According to mTASK, MgLi2SnSe3Te in #8 has a conduction-band effective mass of 0.57 m₀.